Calculated properties

According to r²SCAN+rVV10, a surface Ta atom (bonded to 2 H and 10 Ta, and to C and Si of the adsorbate; 0.2 Å above the adsorbate-free surface's top heavy atom) beside the adsorbed product of the step SiHMe3 → SiMe3* + H* on bare (110)-oriented tantalum surface (areal coverage of 0.81 per square nanometer) (remark: the product may have lower forms) has a shortest bond length Ta-H of 2.03 Å, a longest bond length Ta-H of 2.17 Å, a shortest bond length Ta-Ta of 2.83 Å, a longest bond length Ta-Ta of 3.39 Å, a bond length Ta-C (to the adsorbate) of 2.64 Å and a bond length Ta-Si (to the adsorbate) of 2.78 Å.